{"formula": "methylated amorphous SiO2 (a model of SiOCH), with 2.8 Si-CH3 and 1.4 OH per nm²", "case": "reaction O-H* + Ru(chd)(CO)3 → O-Ru(CO)3(chd·H)* (Ru(chd)(CO)3 = tricarbonyl(1,3-cyclohexadiene)ruthenium) at a full inhibitor layer of butylphosphonic acid (bound by BuPO3H2 + OH* → PC4H10O3* + H2O; 0.7 per nm²), 1.45 nm² cell", "xc": "r²SCAN+rVV10", "remark": "an unconfirmed saddle; one patch of a glass that a learned potential made; the slab may have a lower form", "H–C distance between the reacting atoms in the transition state [Å]": 1.21, "Ru–O distance between the reacting atoms in the transition state [Å]": 2.84, "O–H distance between the reacting atoms in the transition state [Å]": 1.62, "Ru–C distance between the reacting atoms in the transition state [Å]": 2.27}